DFT results

When Ti2CuYO6 [No. 31] is calculated with SevenNet-0 (machine-learned potential) (remark: without LO-TO splitting), the highest optical phonon frequency at Γ is 688 cm-1.

We ran PBEsol on w-boron nitride [No. 186] (ε_biax = -0.75% in the (0001) plane) and found that its out-of-plane strain ε_⊥ for the (0001) orientation is 0.085 %.